First-principles data

amorphous HfO2 surface with an OH density of 6.7 nm⁻², reaction O-H* + Hf(MeCp)2Me(OMe) → O-Hf(MeCp)2(OMe)* + CH4 (Hf(MeCp)2Me(OMe) = methoxo(methyl)bis(methylcyclopentadienyl)hafnium) at a full inhibitor layer of butylphosphonic acid (bound by BuPO3H2 + OH* → PC4H10O3* + H2O; 3.3 per nm²), cell footprint 1.19 nm² by r2SCAN+rVV10 (remark: a spectator ligand has slipped on or left its metal; an unconfirmed saddle; one patch of a glass that a learned potential made) -> atoms-in-molecules (AIM) charge of the reacting O atom at the transition state -1.30 e, atoms-in-molecules (AIM) charge of the reacting H atom at the transition state 0.45 e, atoms-in-molecules (AIM) charge of the reacting Hf atom at the transition state 2.40 e, atoms-in-molecules (AIM) charge of the reacting C atom at the transition state -0.52 e
silicon-rich hydrogenated amorphous silicon nitride (SiN:H) with 13% H (modelled as Si52N56H16), reaction Si-N + HF → Si-F + H-N of one molecule with one Si-N bond, mean over 3 typical bonds by rev-vdW-DF2 on r2SCAN+rVV10 geometries (remark: the same calculation in r2SCAN+rVV10 missed its lab check on reaction energies; the glass is a bond-switching model; many such bonds gave no path; at some sites the attacked bond doesn't fully break) -> energy of reaction from the separated gas molecule and glass, negative when energetically favored 0.64 eV
EtSH adsorbed on bare Si0.5Ge0.5(100), with buckled dimers (p(2×2)), molecularly adsorbed at 0.82 per nm² by HSE06-D3//r2SCAN+rVV10 (remark: the same calculation in r2SCAN+rVV10 missed its lab check; one random arrangement of the alloy) -> electronic adsorption energy ΔE_ads, exothermic negative -1.49 eV
monocation [In(H2P2O7)(H2O)5]⁺ in water solution, octahedral, singlet, ligand bound by 1 phosphoryl O, protonated at phosphoryl O ×2; ligand, in any protonation state: pyrophosphate by B3LYP-D4/C-PCM with no outer waters -> r(O–H) for the most positive H 0.973 Å, ZPE correction 466.8 kJ mol⁻¹, co-ordination number of the indium centre 6
AlSb, boron replacing antimony, defect charge -2, concentration 1e20 cm⁻³, carrier-phonon scattering not included by PBEsol (partly with r2SCAN force constants) + T-matrix and Boltzmann transport (remark: the same calculation in r2SCAN missed its lab check on dopants that give free carriers; the defect's scattering is probably a little low) -> lattice thermal conductivity κL at 200 K 30.5 W m-1 K-1, lattice thermal conductivity κL at 400 K 17.0 W m-1 K-1, lattice thermal conductivity κL at 600 K 11.7 W m-1 K-1
the gas-phase dissociative electron attachment e⁻ + CuH2 → CuH⁻ + H by CCSD(T)//ωB97X-D3(BJ) (remark: not checked against measurements) -> thermodynamic threshold energy at 0 K 0.81 eV
amorphous In-Ga-Zn-O (In:Ga:Zn = 10:1:1), In atom (bonded to 6 O; to 5 O without the defect; 3.80 Å from the defect) at an O vacancy holding one H (charge +1; as H on metal; the missing O was bonded to 4 In; nearest metals In at 2.1 Å, In at 2.2 Å, In at 2.3 Å, In at 2.6 Å and In at 3.5 Å) by LAK on r2SCAN geometries (remark: such values missed their lab check, which had only other elements; a learned potential made the glass; the sign means little, as η is near 1) -> C_Q(¹¹⁵In) -349 MHz
gaseous MoCp(allyl), name: (allyl)(cyclopentadienyl)molybdenum by ωB97M-V//ωB97X-D3(BJ) (remark: a ground state's spin is unsure) -> Mo(4d) character of the attached electron's orbital at the anion's equilibrium geometry 78 %, C(2p) character of the attached electron's orbital at the anion's equilibrium geometry 18 %, r_rms (added-electron orbital, anion at its optimized geometry) 1.6 Å
pristine W(110), reaction Mo(CO)6 → Mo(CO)5* + CO* at a full inhibitor layer of benzaldehyde (bound by benzaldehyde → C7H5O* + ½ H2; 2.0 per nm²), less one molecule per cell,, cell footprint 1.48 nm² by optB88-vdW//r2SCAN+rVV10 (remark: not checked against measurements; from a constrained structure, not a true saddle) -> ETS relative to the separated reactants -4.42 eV, reaction barrier from the adsorbed state 0.02 eV, TS energy on the inhibited surface relative to that on the uninhibited surface, each at its best site 0.08 eV
Ru(0001)-(2×2) with 0.25 ML of O in hcp sites, C atom (bonded to 2 O and C) of intact adsorbed tBuCOOH, coverage 0.99 × 10¹⁴ cm⁻² by r2SCAN ΔSCF on r2SCAN+rVV10 geometries (remark: not checked against measurements) -> core-level C 1s binding-energy shift (relative to C bonded to 2 O and C in gaseous tBuCOOH, after adding the adsorbate-free surface's work function) -1.93 eV, initial-state part of the C 1s shift (relative to C bonded to 2 O and C in gaseous tBuCOOH, after adding the adsorbate-free surface's work function) 1.59 eV, final-state (screening) part of the C 1s shift (relative to C bonded to 2 O and C in gaseous tBuCOOH, after adding the adsorbate-free surface's work function) -3.52 eV
melt-quenched amorphous InGaZnO4 (quench rate 3 K/ps), O atom (bonded to 1 In, 1 Ga and 1 Zn; 3.66 Å from the defect) at an O vacancy holding one H (charge +1; as H on metal; the missing O was bonded to 2 In, 1 Ga and 1 Zn; nearest metals Ga at 1.6 Å, Zn at 2.0 Å, In at 2.2 Å, In at 2.6 Å and Zn at 3.3 Å) by DFT-r2SCAN (remark: not checked against measurements; a learned potential made the glass; without the cell's charged background, about 0.2 eV higher per unit of positive charge; with the core hole its sign may differ) -> initial-state chemical shift of the O 1s binding energy from its mean in the defect-free film 0.01 eV, O 1s binding energy shift in the initial-state approximation, relative to the same atom without the defect -0.11 eV
SiH4/InP(110), clean surface, molecularly adsorbed at 0.68 per nm² by r2SCAN+rVV10 -> net QTAIM charge of the adsorbate 0.00 e, vacuum-level change caused by the adsorbate -0.19 eV
SiHI(ads) → SiI(ads) + H(ads) on Si-terminated NbSi2(10-12) by rev-vdW-DF2 (remark: not checked against measurements; a pose with a barely broken bond is lower) -> reaction energy at infinite separation of the adsorbed species -0.45 eV
Si32C16O48H32 supercell representing OSG (SiCOH) with one CH2 bridge per three oxygen bridges, one CO molecule, at one cell's bottleneck, in a ring of 12 Si, 3 C and 9 O atoms, centred 1.73 Å from the nearest atom of the undisturbed glass, closest contact C to H 2.29 Å, at the transition state by r2SCAN+rVV10 (remark: the glass is a bond-switching model) -> highest harmonic frequency from the guest-only partial Hessian 2170 cm-1, guest harm. vib. freq. (2nd highest, glass fixed) 200 cm-1, 3rd highest guest harmonic frequency in the frozen-host approximation 180 cm-1, 4th highest harmonic eigenfrequency of the guest with the glass immobilised 90 cm-1, 5th highest harmonic eigenfrequency of the guest with the glass immobilised 80 cm-1
ferroelectric LiNbO3 (space group R3c), Mo on Li's site by r2SCAN with HSE06 band edges (remark: less sure for a partly filled d or f shell; an unsure finite-size correction; the host's gap is unsure) -> E(+5/+4) - E_VBM 2.70 eV, E_CBM - E(+5/+4) 2.33 eV
Sn-O hydrolysis step in acidic wet etching of SnO2 (modeled by the Sn(OH)3-OSn(OH)3 cluster) with aqueous H3O⁺, microsolvated by 2 additional H2O, c(etchant) = 1 mol/L, bond hydrolysis by LC-ωPBE-D3(BJ)/SMD//B3LYP-D4 (remark: this method missed its lab check; the metal has fewer neighbors than in many solids, so may react far more easily than its film; the metal may hold too few waters; ωB97M-V's barriers on metals are below measured ones; forms with a further bridge, which can be much lower, were left out) -> overall free-energy barrier ΔG‡ (25 °C, largest climb from the reactants or any earlier minimum) 55.6 kJ mol⁻¹, base-10 logarithm of the per-bond Eyring rate in s⁻¹ at 25 °C and an etchant concentration of 1 mol L⁻¹ 3.0